First-principles data

15R-zinc monosulfide (R3m) (under biaxial strain of +1.6% in the (0001) plane, other dimensions fixed) was studied in r2SCANh, where its calculated minimum direct energy gap equals 3.292 eV. Experiment gives unstrained ZnS (sphalerite, F-43m) a band gap of 3.7 eV (0 K).
Within r2SCAN0, KLiHgSe2 (I-4m2) is found to have a calculated minimum direct energy gap of 2.267 eV.
GeSiC2 (P-6m2) (+1% uniaxial strain along [11-20], other dimensions held) was studied in r2SCAN+rVV10, where its calculated minimum direct energy gap equals 1.813 eV.
Within r2SCANh, LiAlTe2O8 (C2/m) is found to have a calculated minimum direct energy gap of 2.991 eV.
Within hybrid DFT (HSE06), silicon(IV) selenide (SiSe2) (Fdd2) (with the lattice vectors of GeSe2) is found to have a calculated minimum direct energy gap of 3.050 eV.
Ba2SrSO6 (Fm-3m) was studied in DD-r2SCANH, where its calculated minimum direct energy gap equals 6.669 eV.
Within vdW-DF, Hf2N2Se (P63/mmc) is found to have a calculated minimum direct energy gap of 1.922 eV.
Ag2SiS3 (Cc) (under 6 GPa pressure) was studied in r2SCANh, where its calculated minimum direct energy gap equals 2.929 eV.
Na2LiOCl (P4/mmm) was studied in DFT (r2SCAN), where its calculated minimum direct energy gap equals 3.766 eV.
Within DFT (r2SCAN), Mg2SSe (I-42d) (under biaxial strain of -3% in the (001) plane) is found to have a calculated minimum direct energy gap of 3.726 eV.
Within DFT (LDA), orthorhombic stannous sulfide (Pnma) (+2% [001] uniaxial strain, lateral dimensions fixed) is found to have a calculated minimum direct energy gap of 1.243 eV. When unstrained SnS (orthorhombic, Pnma) is measured, the smallest direct gap is 1.3 eV.
BeCd3S4 (P-43m) was studied in GLLB-SC, where its calculated minimum direct energy gap equals 3.202 eV.
Na2HgTe2 (I4/mmm) was studied in HSEsol, where its calculated minimum direct energy gap equals 1.978 eV and its median energy of optical excitations equals 4.982 eV.
ZnAgCl3 (P-31m) was studied in hybrid DFT (HSE06), where its calculated minimum direct energy gap equals 3.972 eV.
NaGeO6I (P312) was studied in DFT (PBEsol), where its calculated minimum direct energy gap equals 2.767 eV.
Within evGW0@r2SCAN, Ga2Al2PAs3 (Amm2) (with the lattice vectors of Ga2Al2PSb3) is found to have a calculated minimum direct energy gap of 0.926 eV.